First-principles data

[r²SCAN] amorphous InGaZnO4, In atom (bonded to 6 O; 3.52 Å from the defect) at an O vacancy holding two H (charge 0; as two H on metals; the missing O was bonded to 2 Ga and 1 Zn; nearest metals Ga at 1.9 Å, Zn at 2.1 Å, Ga at 2.5 Å, Ga at 3.1 Å and Zn at 3.4 Å) (remark: such values missed their lab check, which had only other elements; a learned potential made the glass): C_Q (e²qQ/h) of ¹¹⁵In = 217 MHz, electric field gradient asymmetry parameter = 0.75
[r2SCAN with semicore states] indium zinc oxide (amorphous, 1 In per 1 Zn), O atom (bonded to 2 In and 2 Zn at 1.90 to 2.29 Å), pristine, quenched model 2 (remark: such values missed their lab check; a learned potential made the glass): electric quadrupole coupling constant C_Q of the O-17 nucleus = 2.73 MHz
[r2SCAN+rVV10] isolated slab with 6 metal-atom layers built from bulk ferroelectric Pca21 HfO2 in the (010) orientation, polar c axis, +1.5% in-plane biaxial strain, unpassivated (remark: not checked against measurements; it may have no barrier to the lower form; only metastable; the k-mesh can miss a band edge): mean IE of the two faces = 7.44 eV, electron affinity χ (two-surface average) = 3.21 eV, calculated band-gap energy (counting any surface states) = 4.22 eV
[r2SCAN+rVV10] antipolar orthorhombic Pbca Hf0.5Zr0.5O2 with a cerium cation fraction of 6.25%, in-plane lattice fixed to the polar phase's (111) plane at +1% biaxial strain, most stable orientation of this phase, one Hf15Zr15Ce2O64 special quasirandom structure (remark: not checked against measurements): energy relative to the polar orthorhombic Pca2_1 film = -10.0 meV per formula unit
[r2SCAN+rVV10//rev-vdW-DF2] dissociation of adsorbed COOH into adsorbed COH and O on Rh(111) (remark: not checked against measurements; the slab's lower magnetic state isn't used): reaction energy with each species adsorbed separately = -0.14 eV
[r²SCAN] a-InGaZnO (In:Ga:Zn = 1:4:1), O atom (bonded to 4 Ga; 3.62 Å from the defect) at an O vacancy (charge 0; the missing O was bonded to 3 Ga; nearest metals Ga at 1.6 Å, Ga at 1.7 Å, Ga at 2.4 Å, Ga at 2.8 Å and Ga at 3.2 Å) (remark: such values missed their lab check; a learned potential made the glass): electric quadrupole coupling constant C_Q of the O-17 nucleus = 2.83 MHz, electric field gradient asymmetry parameter = 0.53
[HSE06] monoclinic ZrO2 [P21/c], Re on Zr's site, net spin 2 μB at charge -1 and 1 μB at charge -2, in a metastable form at charge -2 (remark: one charge is never the lowest (negative U); such energies were too low in their lab check): vertical optical transition energy for electron ionization at q = -2 = 1.70 eV
[r2SCAN + T-matrix and Boltzmann transport] zinc blende indium(III) arsenide, titanium substituting for indium, +1 charge state, 1 × 10²⁰ defects per cm³, excluding phonon scattering by free carriers (remark: this method missed its lab check on dopants that give free carriers; the defect's scattering is probably a little low; the host's gap nearly or wholly closes in this functional): defect contribution to the mean phonon scattering rate at 0.5 THz = 0.11 ns⁻¹, defect contribution to the mean phonon scattering rate at 1 THz = 3.6 ns⁻¹, defect contribution to the mean phonon scattering rate at 1.5 THz = 26 ns⁻¹, defect contribution to the mean phonon scattering rate at 2 THz = 67 ns⁻¹
[HSE06] 3C-SiC [F-43m], vacancy of Si, in its lowest form at each charge (remark: the same atoms are lower as another defect; not checked against measurements): relaxation volume at charge +1, Fermi level at the top of the valence band = 3.4 Å³, relaxation volume for q = +1, EF at the CBM = 3.0 Å³, min. slope of formation energy vs. (001) biaxial tensile strain across orientational variants of the defect, q = +1, EF = VBM = -77 meV/%, (dE_f/dε_∥)_max over orientations, (001) biaxial strain, tension positive, q = +1, EF = E_VBM = -61 meV/%, strain sensitivity of the defect formation energy under [110] uniaxial tensile stress, signed minimum over orientations (q = +1, Fermi level at VBM) = -63 meV/%, strain coefficient of the formation energy (tension positive) for uniaxial loading along [110] with free lateral relaxation, most positive over orientations, charge +1, Fermi level at EV = -18 meV/%
[ωB97X-D3(BJ)] gas-phase formation of MoO2(SiHCl2)Cl and HCl from MoO2Cl2 and SiH2Cl2 by silylation: activation entropy ΔS‡ at 298 K and 1 bar for the singlet pathway from isolated reactants = -158.8 J/(mol K), zero-point energy correction to the activation enthalpy from separated reactants (singlet pathway) = -6.2 kJ mol⁻¹
[r2SCAN ΔSCF on r2SCAN+rVV10 geometries] hydroxyl-terminated bixbyite Y2O3(111) with 3.1 bridging OH groups per square nanometer, C atom (in C2H5S; bonded to 2 H, C and S) of the adsorbed product of the step OH* + EtSH → SEt* + H2O, surface coverage 0.52 nm⁻² (remark: not checked against measurements; the product may have lower forms): core-level C 1s binding-energy shift (relative to C bonded to 2 H, C and S in gaseous EtSH) = -1.87 eV, initial-state part of the C 1s shift (relative to C bonded to 2 H, C and S in gaseous EtSH) = -0.57 eV, final-state (screening) part of the C 1s shift (relative to C bonded to 2 H, C and S in gaseous EtSH) = -1.30 eV
[r2SCAN+rVV10] CH3-functionalized silicon (111) with a single Si-CH3 bond at each outermost atom, etch step (*Si)3Si(CH3) + H2O(g) + H2O(g) → (*Si)2Si(CH3)(OH) + *SiH + H2O(g) (H2O breaking the Si-Si back bond, with a second H2O as the proton's relay), 1.15 nm² surface cell (remark: the saddle covers only a later part of the step): Si-O distance at the transition state (a bond that the reaction forms) = 2.17 Å, O-H distance at the transition state (a bond that the reaction forms) = 1.29 Å, Si-H distance at the transition state (a bond that the reaction forms) = 1.57 Å, O-H distance at the transition state (a bond that the reaction breaks, shorter of two) = 1.10 Å, O-H distance at the transition state (a bond that the reaction breaks, longer of two) = 2.28 Å, TS bond distance of the Si–Si bond cleaved in the reaction = 3.08 Å
[transition-state theory on PBEsol] lone copper adatom on a pseudomorphic Co monolayer film on Ru(0001) (remark: not checked against measurements; the added element's arrangement is assumed): k_hop per path along the easiest direction (T = 25 °C) = 5.3e+10 s⁻¹
[RPBE//rev-vdW-DF2] surface reaction SiH4_ad → SiH3_ad + H_ad on Si-terminated MoSi2(112) (tetragonal phase) in the presence of 14.5 coadsorbed F per nm², surface cell area 1.24 nm² (remark: the layer has a lower arrangement that the search missed; the barrier may be too high, as the path starts above the reactants' lowest state; the saddle has no imaginary mode on a rigid slab; the surface itself rearranges; the layer rearranges into a higher form than its reference, and a lower one may exist; may include a further rebuilding of the surface): energy of the activated complex relative to the reactant in the gas phase = 2.04 eV, change in apparent activation energy relative to the clean surface, both measured from the gas phase = 1.34 eV
[r2SCAN with a full core hole] indium gallium oxide (amorphous, 1 In per 1 Ga), O atom (neighbours Ga at 1.89 Å (which has 4 O), Ga at 2.09 Å (5 O), In at 2.16 Å (6 O), In at 2.21 Å (5 O)), defect-free, melt-quenched sample 3, broadened by 1 eV, energy scale aligned to the experimental peak of ZnO (remark: such values missed their lab check; a learned potential made the glass): O K-edge absorption threshold (taken at a cross-section of 0.25 Mb) = 532.32 eV, O K-edge XAS intensity-weighted average energy (IWAE, 528–548 eV) = 538.75 eV, O K-edge NEXAFS peak position (1st of 4) = 534.5 eV, O K-edge XAS peak position (peak 2 of 4) = 537.4 eV, O K-edge absorption peak energy (3rd of 4 peaks) = 540.0 eV, energy position of peak 4 of 4 in the O K-edge X-ray absorption near-edge structure = 545.1 eV
[PBE0-D3(BJ)//ωB97X-D3(BJ)] NH2⁻ formation from gaseous AlH2(NH2) by electron-induced ion-pair dissociation, leaving AlH2⁺ (remark: not checked against measurements): thermochemical reaction threshold ΔE(0 K) = 11.13 eV
[PBEsol] H diffusion in bulk bcc Mo (remark: the same calculation in r2SCAN missed its lab check): migration barrier of the interstitial H = 0.16 eV
[CCSD(T)//ωB97X-D3(BJ)] the gas-phase dissociative electron attachment e⁻ + Zr(NMe2)(OH) → Zr(NMe2) + OH⁻ (remark: not checked against measurements; a ground state's spin is unsure): thermochemical reaction threshold ΔE(0 K) = 3.62 eV
[r2SCAN+rVV10//rev-vdW-DF2] the reaction CH2NH2* → CH2* + NH2* on Al-terminated γ-TiAl(110) (remark: not checked against measurements; the slab's lower magnetic state isn't used): reaction energy with each species adsorbed separately = -1.23 eV
[CCSD(T)//ωB97X-D3(BJ)] gaseous SbF, name: antimony monofluoride (remark: not checked against measurements): VIE = 8.65 eV, adiabatic ionization energy (AIE) = 8.60 eV, electron affinity (vertical) = 1.18 eV, AEA = 1.26 eV, vertical electron detachment energy of the anion = 1.32 eV
[HSE06] zinc blende Si0.5Ge0.5, interstitial boron atom, ordered alloy, total magnetic moment 0 μB for q = +1 and 1 μB for q = 0, metastable configuration for q = 0 (remark: one charge is never the lowest (negative U); such barriers missed their lab check, and real ones can be far lower): classical barrier to hole trapping by the defect in charge state 0, from configuration-coordinate curves = 0.75 eV
[CCSD(T)//ωB97X-D3(BJ)] the gas-phase dissociative ionization e⁻ + SeO2Br2 → SeO2Br⁺ (rearranged) + Br + 2 e⁻ (remark: not checked against measurements): thermochemical reaction threshold ΔE(0 K) = 10.44 eV
[r2SCAN+rVV10 with HSE06 band edges + a hydrogenic model with r2SCAN's band mass] 1T-hafnium disulphide [P-3m1, trigonal], interstitial aluminum atom (remark: a lower state may be missing): transition level ε(3+/2+) measured from the VBM = 1.63 eV, transition level ε(3+/2+) measured down from the CBM = 0.22 eV, transition level ε(2+/+) measured from the VBM = 1.76 eV, transition level ε(2+/+) measured down from the CBM = 0.10 eV, transition level ε(+/0) measured from the VBM = 1.83 eV, transition level ε(+/0) measured down from the CBM = 0.02 eV
[r2SCAN+rVV10] (01-12) face of α-AlF3 after addition of one AlF3 formula unit, reaction Al* + 3 F* + 2 HNMe2(g) → AlF(NMe2)2(g) + 2 HF(g) at the added Al atom (originally bonded to 5 F), 1.92 nm² surface cell (remark: this method missed its lab check on which materials etch): energy of the overall reaction per atom removed = 5.52 eV